First-principles data

ScMgTl in Cmmm, (151) surface
functional: DFT-r2SCAN
work function Φ: 3.70 eV

LuNi in Cmcm, (111) surface, no spin
functional: DFT-r2SCAN
work function Φ: 3.60 eV

YCu2 in P6/mmm, (10-11) surface
functional: DFT-r2SCAN
work function Φ: 3.49 eV

Ta4CoSi in I422, (112) surface, no spin
functional: DFT-r2SCAN
work function Φ: 4.12 eV

MgOsSi in Pnma, (001) surface
functional: DFT-r2SCAN
work function Φ: 4.00 eV

MgAl2Ge2 in P-3m1, (0001) surface
functional: DFT-r2SCAN
work function Φ: 4.03 eV

YHg in Pm-3m, (211) surface
functional: DFT-r2SCAN
work function Φ: 3.44 eV

Hf2Ti3Ni2Os3 in Cmcm, (010) surface, treated as non-magnetic
functional: DFT-r2SCAN
work function Φ: 3.94 eV

Ti3Pt in Pm-3m, (221) surface
functional: DFT-r2SCAN
work function Φ: 3.62 eV

cubic rhenium trioxide, (100) surface
functional: DFT-PBE
work function Φ: 5.90 eV
measured: ReO3 (Pm-3m): work function 6.75 eV (film, polycrystalline)

B19 AuCd, (001) surface
functional: DFT-r2SCAN
work function Φ: 4.45 eV